compound & symmetry & theory & result \\
\hline
Fr$_{2}$NiI$_{5}$ & I4mm & HSE06 & calculated VBM–CBM gap 0.4 eV \\
La2Rh7 & R-3m & r2SCAN & density of states at the Fermi energy 0.92 per eV per atom \\